{"compound": "VTa2FeO8", "space_group": "P2", "method": "r2SCAN+U", "formation energy per atom [eV/atom]": -2.77}
{"compound": "TiTl2Cl6", "space_group": "Fm-3m", "method": "DD-r2SCANH with spin-orbit coupling", "calculated Eg [eV]": 3.77}